Computed values

B3LYP-D4/C-PCM gives the third intermediate in the aqueous cleavage of the Si-N bond of Si(NH2)(OH)2-N(SiH3)2 (a cluster model of silicon nitride) by H2F3⁻ (3 further explicit waters, etchant at 1 mol/L, associative path; at this point: adduct) a Si–N distance to the leaving group of 2.013 angstrom. B3LYP-D4/C-PCM predicts that the third transition state in the aqueous cleavage of the Si-N bond of SiF2-NH in the ring SiF2NH(SiH2NH)3 (a cluster model of silicon nitride) by F⁻ (3 further explicit waters, etchant at 1 mol/L, associative path; at this point: Si-F forms) has a Si–N distance to the leaving group of 1.937 angstrom, an unsigned wavenumber of the imaginary mode of 135 cm^-1, a Si···F distance for the bond being formed of 2.433 angstrom and an angle between the incoming and leaving groups at the reaction center of 75 °. B3LYP-D4/C-PCM predicts that the second intermediate in the aqueous cleavage of the Si-N bond of Si(OSiH3)(NH2)2-NHSiH3 (a cluster model of silicon oxynitride) by HF with HCl (3 further explicit waters, etchant at 1 mol/L, its parts already together, associative path; at this point: adduct) has a Si–N distance to the leaving group of 1.769 angstrom, a d(Si–F) of the new bond of 1.713 angstrom and an angle between the newly bound group and the leaving group at the reaction center of 175 °.